Simulation summary

When the F-H pair (F_O–H_i) in ferroelectric orthorhombic hafnium(IV) oxide (charge -1, spin 1/2, on the O site with 3 Hf at a mean 2.10 Å, about C1 symmetry, nucleus: O with 3 Hf at 2.07 to 2.15 Å, 2.07 Å from the atom with the most spin) is calculated with r2SCAN on HSE06 geometries (remark: this charge is never the stable one; the electron may be partly the host's own), the e²qQ/h for ¹⁷O is 1.72 MHz and the Voronoi atomic spin population ρ is 0.065 electrons.